First-principles data

Within HSE06 ΔSCF, an N atom (bonded to 4 Ga at 1.93 to 1.97 Å; 3.2 Å from the defect's centre; 3.6 Å into the GaN from the interface at the N face (000-1) of GaN) at an N vacancy (charge +1; 3.6 Å into the GaN from the interface at the N face (000-1) of GaN) in a stack of coherently strained Al0.25Ga0.75N on GaN(0001) (remark: atoms' shifts narrowly missed their lab check; one small model of the interface; the alloy is an ordered stand-in) is found to have a ΔE_B(N 1s) relative to the same atom in the defect-free system of 0.41 eV.